First-principles data

formula	space group	theory	result
Y₄Ga₁₂Sn	Im-3m	r2SCAN meta-GGA	colour CIELAB (L*) 87; colour CIELAB (a*) 0.00; colour CIELAB (b*) 3; colour CIELAB (C*) 3
Sc₃CuGe₃	C2/m	r2SCAN meta-GGA	nearest neighbours (Cu–Ge) 2.38 Å; nearest neighbours (Ge–Ge) 2.56 Å; nearest neighbours (Sc–Ge) 2.74 Å